First-principles data

## Rb$_{13}$Fe$_{17}$O$_{32}$ in P1
r²SCAN+U results
enthalpy of formation: -1.72 eV/atom

## GeV$_{3}$OS$_{4}$ in P-1
r²SCAN+rVV10 results
enthalpy of formation: -1.28 eV/atom

## PdSi$_{2}$P$_{3}$ in Imm2
DFT (r2SCAN) results
enthalpy of formation: -0.31 eV/atom

## NiBBi in Pnma
r²SCAN+rVV10 results
enthalpy of formation: 0.16 eV/atom